Formula & Symmetry & Method & Distance to the convex hull [meV/atom] & Theoretical density [g/cm³] & E$_{form}$ (SOC) [eV/atom] \\
\hline
monoclinic TlMnSnBr$_{5}$ & C2/c & r2SCAN+U+rVV10 & 88 & 4.65 & -0.924 \\